Computed values

## K2NiF4-type Ca2GeO4 (I4/mmm), Ni on Ge's site
r2SCAN with HSE06 band edges results
remark: further charges may be stable
transition level above valence band (0/-1): 1.91 eV
transition level below conduction band (0/-1): 3.18 eV
transition level above valence band (-1/-2): 2.62 eV
transition level below conduction band (-1/-2): 2.46 eV

## w-AlN, Hf-on-Al substitution complexed with a Hf-on-Al substitution
DFT-HSE06 results
transition level above valence band (-1/-2): 5.54 eV
transition level below conduction band (-1/-2): 0.06 eV

## black P (Cmce), Ge on P's site
r2SCAN+rVV10 with HSE06 band edges results
transition level above valence band (0/-1): 0.02 eV
transition level below conduction band (0/-1): 0.38 eV

## 4H-SiC, vacant Si site complexed with the H interstitial
DFT-r2SCAN results
remark: v_Si–H_i(+1) can rearrange into a lower defect; v_Si–H_i can rearrange into a lower defect; at or just beyond a band edge in HSE06
transition level above valence band (+1/0): -0.19 eV